## cubic Y2O3 (space group Ia-3), Ca on Y's site next to Zr on Y's site, charge -1, spin 1/2, on the Y site with 6 O at a mean 2.28 Å and the Y site with 6 O at a mean 2.28 Å, about C1 symmetry
r2SCAN on HSE06 geometries results
N↑ − N↓ summed over all Ca atoms: 0.00 electrons
N↑ − N↓ summed over all O atoms: 0.40 electrons
N↑ − N↓ summed over all Y atoms: 0.37 electrons
N↑ − N↓ summed over all Zr atoms: 0.23 electrons

## m-hafnium(IV) oxide, calcium–tin defect pair (Ca_Hf–Sn_Hf), charge -1, spin 1/2, about C1 symmetry
DD-PBE0 on HSE06 geometries results
remark: this charge is never the stable one
N↑ − N↓ summed over all Ca atoms: 0.01 electrons
N↑ − N↓ summed over all Hf atoms: -0.02 electrons
N↑ − N↓ summed over all O atoms: 1.01 electrons
N↑ − N↓ summed over all Sn atoms: -0.01 electrons